Calculated properties

Q: What does WC give for KCuO (space group F-43m)?
A: The theoretical E_gap is 0.00 eV.

Q: What does MS2 give for InAl5As6 (space group P3m1)?
A: The effective mass of electrons is 0.33 m0.

Q: What does DFT-PBE give for AlInMgO4 (space group R3m)?
A: The Debye temperature ΘD from the average sound velocity is 553.4 K.

Task: estimate the optB88-vdW result for TaYIBr7 (space group P1).
Answer: theoretical min. direct gap 1.210 eV

Q: What does PBE+U give for Cr3AgNaO7 (space group Fmmm)?
A: The heat of formation is -1.77 eV/atom.

Q: What does HSE06@PBE give for a sheet of Hf4Se3S5 (+1.2% biaxial strain in its plane)?
A: The theoretical min. direct gap is 1.692 eV.

Q: What does DFT-PBEsol give for CuBaSF (space group P4/nmm) (in the unit cell of BaCuSeF) (remark: without LO-TO splitting)?
A: The highest optical phonon frequency at Γ is 268 1/cm.

Q: What does SevenNet-l3i5 (machine-learned potential) give for CoRh (space group P-6m2) ((10-10)-plane biaxial strain: -1.2%)?
A: The strain energy per atom is 3.725 meV per atom and the mean in-plane stress (negative in compression) is -4.064 GPa.

Q: What does DFT (LDA) give for ZnMg2S2Se (space group Cm)?
A: The Mg-site bond length averaged over the 4 nearest neighbours is 2.461 Å.

Q: What does MACE-MPA-0 (machine-learned potential) give for PbSiGe2 (space group P3m1) (uniaxially strained by -0.8% along [1-100])?
A: The strain energy per atom is 0.305 meV per atom and the stress along the uniaxial loading direction (positive for tension) is -0.459 GPa.

Q: What does PET-OMAD-S (machine-learned potential) give for MgZnO2 (space group R-3m)?
A: The relative energy E_rel (reference: R3m structure) is -16.08 meV per atom.

Q: What does MACE-MPA-0 (machine-learned potential) give for SnCdO3 (space group C2/m) (-3.6% equibiaxial strain in (001), other strain components zero)?
A: The strain energy per atom is 27.28 meV per atom and the mean in-plane stress (negative in compression) is -8.649 GPa.